Ce3CuGeS7 (P63): calculated and measured properties

Density. In the lab it is 4.909 g/cm³ (hexagonal, calculated from X-ray cell). Calculations give 4.83 g/cm³ with r2SCAN meta-GGA.